First-principles data

Q: What does hybrid DFT (HSE06) give for CsLa2AgSe4 (C2/m)?
A: The calculated band gap is 0.68 eV.

Task: estimate the DFT (r2SCAN) result for Nb$_4$MgO$_{10}$ (No. 1).
Answer: calculated band gap 0.54 eV